## Bi2S3 (R-3m), +0.75% biaxial strain in the (0001) plane
r2SCAN+D3(BJ) results
strain perpendicular to the (0001) plane: -0.757 %

## AlN (F-43m)
DFT-LDA results
formation energy from the elements: -1.90 eV per atom
measured: AlN (P63mc): formation enthalpy -76.47 kcal/mol (single crystal, 298.15 K, direct nitridation calorimetry)